First-principles data

Task: estimate the r²SCAN result for lithium niobate-type zinc metagermanate (uniaxial strain ∥ [112̄0]: +1%).
Answer: cell parameter a 5.016 Å, c-axis lattice parameter 13.02 Å, density 6.489 g/cm³, average distance from each atom to its closest neighbor 1.894 Å, smallest first-neighbour distance of germanium 1.871 Å and longest Ge bond length in the first coordination shell 1.963 Å

Task: estimate the GGA-PBEsol result for SrSiAs₂ in I4̄2d.
Answer: bulk modulus 49 GPa

Task: estimate the GGA-PBEsol result for Ca₂Rh₂Hg in Immm.
Answer: E_f -0.40 eV/atom

Task: estimate the GGA-PBEsol result for Cu₂ScAlO₄ in R3̄m ((1,1) superlattice).
Answer: E_f -2.23 eV/atom